HSE06 gives the (110) surface of PtAg [P4/nmm] (7.9 Å film) a theoretical band gap of 0.0 eV.
r2SCAN gives orthorhombic BaBi2O6 [No. 70] a theoretical band gap of 1.6 eV. When BaBi2O6 (P-31m) is measured, the optical gap is 1.93 eV (diffuse reflectance).